{"formula": "trigonal Al5Nb3O12 (aluminum niobium oxide)", "sg": "P-3c1", "xc": "r2SCAN", "ρ [g/cm3]": 5.06, "E_hull (compound itself excluded from the hull) [meV atom⁻¹]": 84, "E_coh [eV atom⁻¹]": 6.52}
{"formula": "orthorhombic thallium chloride", "sg": "Cmmm", "expt.": "TlCl (CsCl type (B2), Pm-3m): density = 7 g/cm³", "xc": "r2SCAN", "ρ [g/cm3]": 6.34, "E_hull (compound itself excluded from the hull) [meV atom⁻¹]": 13}
{"formula": "orthorhombic Sc3OsC4 (scandium osmium carbide)", "sg": "Immm", "xc": "r2SCAN+rVV10", "ρ [g/cm3]": 6.76, "E_hull (compound itself excluded from the hull) [meV atom⁻¹]": -5, "E_coh [eV atom⁻¹]": 7.08, "total density of states (TDOS) at E_F [per eV per atom]": 0.28}
{"formula": "rhombohedral NaAgI2 (sodium silver iodide)", "sg": "R-3m", "xc": "r2SCAN", "ρ [g/cm3]": 5.12, "E_hull (compound itself excluded from the hull) [meV atom⁻¹]": 36, "E_coh [eV atom⁻¹]": 2.48}